Calculated properties

[ωB97M-V//ωB97X-D3(BJ)] the gas-phase ligand exchange ZrF4 + SiH2I2 → ZrF3I + SiH2FI: Eckart tunneling factor at the highest transition state (100 °C) = 1, Eckart tunneling factor at the highest transition state (200 °C) = 1, Eckart tunneling factor at the highest transition state (300 °C) = 1, Eckart tunneling factor at the highest transition state (400 °C) = 1
[HSE06] a Ge vacancy near the interface of GeO2 on Ge(001), 8.4 Å into the Ge from interface 2, at a site bonded to 4 Ge (remark: one site in one model): net spin moment (charge state +1) = 1 μB, shortest distance across the vacancy, Ge-Ge (charge state +1) = 3.55 Å, largest Hirshfeld spin of one atom, on Ge (charge state +1) = 0.29 μB
[HSE06 on r²SCAN geometries] amorphous indium-gallium oxide (1:2 In:Ga), O atom (bonded to 3 In and 1 Ga; to 2 In and 1 Ga without the defect; 2.75 Å from the defect) at interstitial H (charge -1; as H on metal; nearest metals Ga at 1.7 Å, In at 1.9 Å, Ga at 3.0 Å, Ga at 3.3 Å and In at 3.3 Å) (remark: such values missed their lab check; a learned potential made the glass; usually not the lowest form at this charge; the sign means little, as η is near 1): quadrupole coupling C_Q of ¹⁷O = 5.18 MHz
[ωB97M-V/SMD//B3LYP-D4] third saddle point in the aqueous-phase reaction of OH⁻ with the Si-Si bond of SiF3-SiH(SiH3)2 (Si cluster model), 3 further explicit waters, etchant at 1 mol/L, associative path; at this point: H transfer: intrinsic atomic orbital charge on the central Si = 2.10 e, intrinsic atomic orbital charge on the leaving Si = -0.43 e
[r²SCAN-D4//ωB97X-D3(BJ)] the gas-phase protolysis PtF6 + HN(CH3)2 → Pt(N(CH3)2)F5 + HF (remark: the same calculation in ωB97M-V missed its lab check on transition metals' reaction enthalpies; spin-contaminated; a species has a lower, rearranged form; strong spin-orbit coupling is left out): reaction enthalpy at 298 K = -272.9 kJ/mol
[PBEsol] tetragonal (P42/nmc) HfO2 co-doped with 12.5 at.% Al and 6.25 at.% Mo (cation basis), unstressed, disorder represented by a single Hf26Al4Mo2O64 quasirandom cell (remark: the same calculation in r2SCAN+rVV10 missed its lab check; the tetragonal cell is distorted, and is tetragonal only on average): mean static permittivity (at fixed strain) = 30.4, lowest principal static permittivity (at fixed strain) = 19.3, middle principal static permittivity (at fixed strain) = 31.9, highest principal static permittivity (at fixed strain) = 40.0
[r²SCAN] tantalum substituted for silicon at the (114)[1-10] symmetrical tilt grain boundary in C11b-structured WSi2, substitutional at the most compressed Si site, one solute per 0.82 nm² (remark: not checked against measurements): segregation energy from a substitutional site in bulk WSi2 (negative if bound) = -1.02 eV
[RPBE on r²SCAN geometries] Ti2AlC (P63/mmc), Re_Ti defect (remark: not checked against measurements): solution energy (against bulk Re and bulk Ti) = 0.78 eV
[rev-vdW-DF2//r²SCAN+rVV10] 3/4-ML Cl-covered GaN(0001) (ML = one Cl per top Ga), etch step *GaCl + *N + HF(g) + H2O(g) → *GaCl-F + *N-H + H2O(g), where F is shared with Ga and Ga (HF splitting its H-F bond over GaCl and N, with H2O as the proton's relay), at one NGa₄ unit with initial-state N–Ga distances of 1.93, 1.94, 1.95 and 1.98 Å, lateral cell area 1.05 nm² (remark: not checked against measurements; other bonds change too; the polar slab has an unscreened field): co-adsorption energy of both molecules before reaction (negative if bound) = -0.97 eV
[r²SCAN+rVV10] clean Mo(110), loss peak (mostly the C-H stretch of CH3 bonded to N; the higher in wavenumber of 2 such) in the infrared difference spectrum (after less before, reacting groups only, field normal to the surface, 20 cm-1 line width) of the step NMe2* → MeN=CH2* + H* (earlier: NMe2 is adsorbed alone), in-plane cell area of 1.1 nm² (remark: such values missed their lab check in r2SCAN+rVV10; the product may have lower forms): harmonic wavenumber = 2981 cm-1
[PBEsol] RuAl (Pm-3m), random substitution of ruthenium by zinc, concentration 6% on the ruthenium sublattice, 2.8 per 100 sites overall: typical distance from Zn to the nearest Zn = 4.68 Å, typical distance from Zn to the nearest Ru = 2.86 Å, typical distance from Zn to the nearest Al = 2.65 Å, typical distance from Ru to the nearest Ru = 2.96 Å, typical distance from Ru to the nearest Al = 2.54 Å, typical distance from Al to the nearest Al = 2.90 Å
[ωB97M-V/SMD//B3LYP-D4] third intermediate in the aqueous cleavage of the Si-N bond of SiF3-NHSi(NH2)3 (a cluster model of silicon nitride) by water, 3 further explicit waters, in pure water, associative path; at this point: adduct: Si-N Wiberg bond order (bond to the leaving group) = 0.44, intrinsic atomic orbital charge on the central Si = 2.01 e, intrinsic atomic orbital charge on the leaving N = -0.95 e, Si-O Wiberg bond order (new bond) = 0.74
[optB88-vdW//rev-vdW-DF2] OOH adsorbed on Ir(111) precovered with 3.1 acac per nm², 1.61 nm² cell, acac: acetylacetonate (remark: the same calculation in rev-vdW-DF2 missed its lab check on clean surfaces; the layer rearranges into a lower form than its reference; an adsorbed state may be short-lived; the layer has a lower arrangement that the search missed; the search may have missed a lower arrangement of the layer): formation energy (against H2O(g) and H2(g)) = 3.36 eV
[DD-r²SCAN] diamond cubic Si (Fd-3m), Te_Si–As_Si, net spin moment: 1 μB for charge +2, 0 μB for charge +1 (remark: it has rearranged away from the named sites; the pair isn't bound at some charges; one vibration describes it poorly; such values missed their lab check): Huang Rhys factor (charge +2, from the geometry of charge +1) = 35, effective phonon energy (charge +2, along the +2/+1 configuration coordinate) = 12 meV, Huang Rhys factor (charge +1, from the geometry of charge +2) = 21, effective phonon energy (charge +1, along the +2/+1 configuration coordinate) = 13 meV, emission width at 0 K (electron capture at charge +2) = 0.07 eV
[HSE06 ΔSCF on r²SCAN+rVV10 geometries] am-HfO2 with a surface F concentration of 6.7 at./nm², C atom (bonded to H and 2 C) of intact adsorbed acetylacetone (enol), adsorbate coverage of 0.84 per nm² (remark: not checked against measurements; one small patch, and a learned potential made the glass; the surface is metastable, as it has a lower form): core-level C 1s binding-energy shift (relative to C bonded to H and 2 C in gaseous Hacac) = 0.89 eV
[optB88-vdW on rev-vdW-DF2 geometries] clean Ni(111), ordered monolayer of the carboxylic acid C13H10O2 (R-COOH → RCOO* + ½ H2, R = biphenyl-4-yl), coverage 4.81 molecules nm⁻², 2 per surface cell (remark: not checked against measurements): reaction energy per molecule (from the uncoated surface and the gas, negative if favourable) = -1.92 eV